First-principles data

Q: What does MACE-MPA-0 (machine-learned potential) give for ordered YPtSn<sub>0.25</sub>Ge<sub>0.75</sub> (P-43m, No. 215) (remark: doubtful: the cell and its end members may not have kept one structure)?
A: The energy of mixing from YPtSn and YPtGe in the F-43m structure is 10.17 meV/atom.